{"compound": "bare Co(0001)", "system": "Al atom (bonded to 3 Cl, and to Co of the surface) of intact adsorbed AlCl3, coverage 1.19 per nm²", "method": "r2SCAN+rVV10", "remark": "at best metastable, as a reacted form is lower", "Al-Cl bond distance [angstrom]": 2.19, "length of the Al-Co bond to the substrate [angstrom]": 2.28, "Δz above the uppermost heavy atom of the adsorbate-free surface [angstrom]": 2.1}